Crystal, Symmetry, Case, Functional, Remark, ⁸⁹Y isotropic hyperfine coupling constant [MHz], ⁸⁹Y dipolar hyperfine coupling constant T (A∥ = A_iso + 2T) [MHz]
monoclinic zirconium(IV) oxide, -, "Ti_Zr-Y_Zr complex, charge 0, spin 1/2, about C1 symmetry, nucleus: Y with 7 O at 2.16 to 2.47 Å, part of the defect, 4.61 Å from the atom with the most spin", HSE06, "a lower, rearranged state exists; the isotropic part lacks core polarization", -4.66, -1.08
cubic Y2O3, Ia-3, "Ge on Y's site next to N on O's site, charge +3, spin 1/2, on the Y site with 6 O at a mean 2.28 Å, about C1 symmetry, nucleus: Y with 6 O at 2.20 to 2.42 Å, 3.27 Å from the atom with the most spin", r2SCAN on HSE06 geometries, the isotropic part lacks core polarization, -6.84, -0.85
HfZrO4 (hafnium zirconate), Pc, "Ta_Hf-Y_Zr complex, polar orthorhombic phase, Hf and Zr in alternate (001) planes, charge -1, spin 1/2, about C1 symmetry, nucleus: Y with 7 O at 2.19 to 2.37 Å, part of the defect, 3.71 Å from the atom with the most spin", PBEsol on HSE06 geometries, hardly checked against measurements for such a metal; the isotropic part lacks core polarization, -0.10, -0.10
zircon (ZrSiO4), -, "Y_Zr-Y_Zr complex, charge -1, spin 1/2, about Cs symmetry, nucleus: Y with 8 O at 2.17 to 2.39 Å, part of the defect, 2.34 Å from the atom with the most spin", DD-PBE0 on HSE06 geometries, the isotropic part lacks core polarization, 3.63, 0.14
monoclinic HfO2, P21/c, "Ti on Hf's site next to Y on Hf's site, charge 0, spin 1/2, about C1 symmetry, nucleus: Y with 7 O at 2.15 to 2.46 Å, part of the defect, 4.54 Å from the atom with the most spin", HSE06, "a lower, rearranged state exists; the isotropic part lacks core polarization", -6.48, -1.49
2H-aluminium nitride, -, "Y_Al-N_i complex, charge +1, spin 1, about C1 symmetry, nucleus: Y with 6 N at 2.14 to 2.64 Å, part of the defect, 2.31 Å from the atom with the most spin", r2SCAN on HSE06 geometries, the isotropic part lacks core polarization, 6.22, -2.22